Relaxed structures from a DFT study of SiH2Cl2 adsorbed on bare GaP(110)

They can include metastable forms and reference structures, such as a clean host or a free molecule. Learned potentials proposed many of the starting structures, and made any amorphous part.

A slab (Cl2Ga30H2P30Si), relaxed in r2SCAN+rVV10 with the first 24 atoms held:
65
Lattice="11.5331 0 0 0 10.8735 0 0 0 29" pbc="T T F"
P 1.923 1.507 5
P 5.767 1.509 5
P 9.61 1.507 5
P 1.922 6.945 5.001
P 5.767 6.945 5
P 9.611 6.945 5.001
Ga 0 0.376 5.609
Ga 3.845 0.375 5.609
Ga 7.688 0.375 5.609
Ga 0 5.812 5.609
Ga 3.845 5.813 5.609
Ga 7.689 5.813 5.609
Ga 1.923 2.694 7.054
Ga 5.767 2.695 7.055
Ga 9.611 2.694 7.054
P 0 4.058 7.123
P 3.844 4.06 7.124
P 7.689 4.06 7.124
Ga 1.922 8.131 7.055
Ga 5.767 8.131 7.055
Ga 9.611 8.131 7.055
P 0 9.496 7.125
P 3.844 9.496 7.125
P 7.689 9.496 7.125
Ga 0.002 0.002 9.049
Ga 3.84 0.006 9.043
Ga 7.695 0.009 9.04
P 1.922 1.387 9.05
P 5.767 1.381 9.045
P 9.615 1.387 9.049
Ga 0.001 5.433 9.048
Ga 7.687 5.438 9.047
P 1.921 6.814 9.047
P 5.764 6.814 9.039
P 9.612 6.812 9.045
Ga 3.843 5.433 9.055
P 7.696 9.487 10.946
Ga 1.93 2.702 11.043
Ga 5.762 2.7 11.029
Ga 9.608 2.703 11.04
P 0.002 4.061 10.979
P 3.848 4.072 10.983
P 7.685 4.067 10.976
Ga 1.921 8.114 11.045
Ga 5.767 8.136 11.015
Ga 9.615 8.122 11.035
P 0.002 9.489 10.967
P 3.837 9.488 10.954
Ga 7.704 0.348 12.469
Ga 3.819 0.352 12.478
Ga 11.527 0.366 12.483
Ga 0.009 5.813 12.501
Ga 7.686 5.825 12.498
Ga 3.868 5.771 12.584
P 1.912 1.499 13.096
P 5.765 1.457 13.059
P 9.604 1.501 13.094
P 1.928 6.946 13.105
P 9.617 6.948 13.101
P 5.778 6.996 13.07
H 6.9 4.094 14.151
Cl 4.068 4.177 14.873
Si 6.073 3.931 15.365
H 6.209 2.639 16.044
Cl 6.58 5.424 16.658

A slab (Cl2Ga30H2P30Si), relaxed in r2SCAN+rVV10 with the first 24 atoms held:
65
Lattice="11.5331 0 0 0 10.8735 0 0 0 29" pbc="T T F"
P 1.923 1.507 5
P 5.767 1.509 5
P 9.61 1.507 5
P 1.922 6.945 5.001
P 5.767 6.945 5
P 9.611 6.945 5.001
Ga 0 0.376 5.609
Ga 3.845 0.375 5.609
Ga 7.688 0.375 5.609
Ga 0 5.812 5.609
Ga 3.845 5.813 5.609
Ga 7.689 5.813 5.609
Ga 1.923 2.694 7.054
Ga 5.767 2.695 7.055
Ga 9.611 2.694 7.054
P 0 4.058 7.123
P 3.844 4.06 7.124
P 7.689 4.06 7.124
Ga 1.922 8.131 7.055
Ga 5.767 8.131 7.055
Ga 9.611 8.131 7.055
P 0 9.496 7.125
P 3.844 9.496 7.125
P 7.689 9.496 7.125
Ga 3.846 0.017 9.041
Ga 7.688 0 9.048
Ga 11.526 0.021 9.037
P 5.771 1.386 9.047
P 9.603 1.39 9.047
Ga 11.523 5.431 9.046
P 1.929 6.787 9.017
P 5.771 6.811 9.041
P 9.607 6.807 9.046
P 1.92 1.395 9.055
Ga 3.866 5.42 9.069
Ga 7.685 5.423 9.059
Ga 1.927 8.205 10.888
P 11.52 9.505 10.937
Ga 5.753 2.686 11.05
P 0.004 4.04 10.97
P 3.856 4.085 10.995
P 7.685 4.053 10.993
Ga 5.763 8.099 11.038
Ga 9.607 8.132 11.019
P 3.866 9.508 10.963
P 7.681 9.482 10.96
Ga 1.962 2.691 11.07
Ga 9.605 2.671 11.061
Ga 3.855 0.38 12.506
Ga 7.697 0.352 12.487
Ga 7.64 5.809 12.513
Ga 11.358 5.753 12.494
Ga 0.03 0.299 12.559
P 1.923 6.776 12.795
Ga 4.005 5.487 12.881
P 1.929 1.501 13.103
P 5.789 1.492 13.103
P 9.626 1.469 13.101
P 5.768 6.99 13.107
P 9.549 6.972 13.117
H 3.112 9.155 14.278
Si 2.006 8.192 14.512
Cl 3.751 4.367 14.741
Cl 0.276 9.353 14.708
H 2.157 7.496 15.802
